crystal	space group	system	method	remark	(2+/+) CTL above the VBM [eV]	(2+/+) CTL below the CBM [eV]
InN	F-43m	interstitial N	r2SCAN with HSE06 band edges	further charges may be stable	0.45	0.02